{"formula": "transition state in the aqueous cleavage of the Si-O bond of Si(CH2CH2CF3)(CH3)2-OSiH3 (a cluster model of a silylated oxide or low-k film) by water (helped by H3PO4)", "case": "3 further explicit waters, etchant at 1 mol/L, direct path with no adduct; at this point: Si-O forms, Si-O breaks and 2 H transfers", "xc": "ωB97M-V/SMD//B3LYP-D4", "Si–O(leaving group) Wiberg bond index": 0.22, "IAO partial charge of the central Si [e]": 1.50, "partial charge on the leaving oxygen from intrinsic atomic orbital analysis [e]": -0.88, "Wiberg bond order of the Si–O bond being formed": 0.43}